{"formula": "amorphous InGaZnO4 quenched at 3 K/ps", "case": "In atom (with a share of the trapped electrons; neighbours O at 2.18, 2.19, 2.30, 2.30 and 2.32 Å; nearest metal Ga at 3.15 Å; 3.68 Å from the defect) at interstitial H (charge -1; as a hydroxyl; nearest metals Ga at 2.4 Å, In at 2.5 Å, In at 2.8 Å, In at 3.2 Å and Zn at 3.3 Å)", "xc": "r2SCAN", "remark": "a learned potential made the glass; it may ionize in a larger cell; metals trap two of the electrons, and in HSE06 such forms are almost never as stable as charge +1; includes a lasting rearrangement of the glass", "sphere-projected s population difference for the same atom (defective minus defect-free)": 0.13}